Calculated properties

DFT (r2SCAN) gives Ca₂ZnO₃ in #15 a net magnetic moment μ of 0.0 μB per atom.
DFT (r2SCAN) gives the (100) surface of AgAuSe4 in P21/m an ionization potential of 5.0 eV.
DFT (r2SCAN) predicts that the cesium hexafluorobismuthate(01-12) surface in #148 has a surface energy per unit area of 0.1 J/m^2.
the RPA on the spins' coupling (on r2SCAN+U's orbitals) gives CaVO₂ in #166 an energy of antiparallel relative to parallel spins in the random phase approximation of -124 meV per magnetic atom.
DFT (r2SCAN) predicts that LaScPd₂Ge₂ in #164 has an enthalpy of formation of -1.0 eV atom⁻¹.
HSE06+D3 predicts that Rb₂SnTeSe₂ in #12 has a net magnetic moment μ of 0.0 μB per atom.
DFT (r2SCAN) gives silver aluminium sulfide in #156 a density ρ of 4.51 g/cm³, an energy relative to the most stable decomposition products of 75 meV per atom and an atomisation energy per atom of 3.93 eV atom⁻¹. Experimentally, AgAlS2 (chalcopyrite, I-42d) has a density of 3.94 g/cm³.
PBEsol against the same mixture relaxed again gives Ti2Ge3Si in C2221 (compare: mixture) an energy above the competing phase assemblage at the GGA-PBEsol level of -30 meV per atom.
the study of a defect (r2SCAN, against HSE06's band edges) gives interstitial Se in beta-MgMoO4 in C2/m an E_form (mid-gap Fermi level, growth conditions favoring the defect) of 3.23 eV and a midgap interstitial formation energy E_form relative to the elemental phase of 3.23 eV.
r2SCAN+rVV10 predicts that the (010) surface of TiTaMo in C2/m has a work function φ of 4.7 eV.
r2SCAN+rVV10 predicts that BaAc₅Te₈ in #82 has a density ρ of 7.60 g/cm³, an energy relative to the most stable decomposition products of -16 meV per atom, an atomisation energy per atom of 4.91 eV atom⁻¹ and an electronic DOS g(EF) of 0.56 per eV per atom.
r2SCAN+rVV10 predicts that the indium(III) antimonide(1 1 0) surface has an ionization potential of 4.7 eV. When the (110) surface of InSb (F-43m) is measured, the ionisation energy is 4.77 eV (single crystal, (110) face, photoelectric threshold).
DFT (r2SCAN) gives the HgGa₄Sb₄Te(0001) surface in #160 (remark: may be polar) a surface energy per unit area of 0.4 J/m^2.
HSE06+D3 gives ZnInPS in #160 a net magnetic moment μ of 0.0 μB per atom.
DFT (r2SCAN) gives the L12 Mg₃In(2 1 1) surface a surface energy per unit area of 0.7 J/m^2.
DFT (r2SCAN) predicts that the 6H-perovskite Ba₃MgRu₂O₉(21-30) surface (remark: may be polar) has a surface energy per unit area of 1.2 J/m^2.
the study of a defect in HSE06 (with r2SCAN's lattice and size correction) gives the point defect Al(Mg) in karrooite (magnesium dititanate) a depth of the deepest CTL from the closest band edge (HSE06 hybrid functional) of 0.45 eV and an EC − ED for Al (HSE06) of 0.45 eV.
DFT (r2SCAN) predicts that BaDy2O4 in Pnma has an enthalpy of formation of -3.6 eV atom⁻¹.
DFT (r2SCAN) gives the Zr₆FeAl₂(11-20) surface in #189 a meta-GGA (r2SCAN) adsorption energy for *F of -2.963 eV.
DFT (r2SCAN) predicts that SmPt₄Al₆ in #187 has a B0 of 155 GPa.
hybrid DFT (HSE06) predicts that InO in Pbca has a calculated bandgap energy of 1.7 eV.
DFT (r2SCAN) predicts that orthorhombic barium germanate has an enthalpy of formation of -2.5 eV atom⁻¹.
DFT (r2SCAN) gives SrY₂S₄ in #62 a cell volume per atom of 25 Å3/atom.
G0W0 from r2SCAN predicts that boron monoselenide in #166 (start: r²SCAN) has a minimum direct gap from r²SCAN-based G₀W₀ of 4.35 eV and a difference between the direct and fundamental band gaps (G0W0 from r2SCAN) of 1.27 eV.